Calculated properties

Crystal, System, Functional, Remark, Result
O vacancy with added S near the interface of Al2O3 on cation-terminated In0.5Ga0.5As(001), "0.1 Å into the In0.5Ga0.5As from interface 1, the upper cation-terminated (001) face of In0.5Ga0.5As against Al2O3", hybrid DFT (HSE06), one site in one model; includes a wider rearrangement of the stack; not checked against measurements, "binding energy with respect to atomic S (positive = exothermic binding), q = 0 → 0 3.45 eV; binding energy of S in the p-type limit (E_F at the In0.5Ga0.5As VBM, free-atom reference, positive if bound) 3.45 eV; sulfur binding energy referenced to the isolated atom (Fermi energy at the center of the In0.5Ga0.5As bandgap, positive if favorable) 3.45 eV; E_bind(S) (isolated-atom reference, exothermic positive, E_F = E_CBM of In0.5Ga0.5As) 3.45 eV"
SiO2/Si0.75Ge0.25(001) interface with the Si0.75Ge0.25 strained to Si, "Si dangling bond (backed by two Si and one Ge, a model of the Pb1 centre) with added S near the interface, 1.0 Å into the Si0.75Ge0.25 from interface 1", DFT (r2SCAN), "one site in one model; the site was built around H, so may be tight; a lower structure may be missing; the passivant also bonds to other atoms; its depth differs with its charge; not checked against measurements", "binding energy with respect to atomic S (positive = exothermic binding), q = -1 → -1 4.27 eV; E_bind(S) (isolated-atom reference, exothermic positive, E_F = E_CBM of Si0.75Ge0.25) 4.27 eV"